Computed values

α-germanium, In–vacancy defect pair (In(Ge)–v(Ge)), at the measured lattice, charge -2, spin 1/2, about C2h symmetry, nucleus: Ge with 4 Ge at 2.45 to 2.49 Å, 4.61 Å from the atom with the most spin, mean of 2 alike | HSE06 (remark: probably depends on the cell's size; sensitive to the k-mesh; the isotropic part lacks core polarization) | principal ⁷³Ge hyperfine value (smallest in size) 2.10 MHz | principal ⁷³Ge hyperfine value (middle in size) 2.24 MHz | principal ⁷³Ge hyperfine value (largest in size) 2.70 MHz
α-quartz germania, Mg-for-Ge substitution, charge -1, spin 1/2, about C2 symmetry, nucleus: Ge with 4 O at 1.74 to 1.75 Å, 3.74 Å from the atom with the most spin, mean of 2 alike | HSE06 (remark: the isotropic part lacks core polarization) | principal ⁷³Ge hyperfine value (smallest in size) 0.48 MHz | principal ⁷³Ge hyperfine value (middle in size) 0.56 MHz | principal ⁷³Ge hyperfine value (largest in size) 0.57 MHz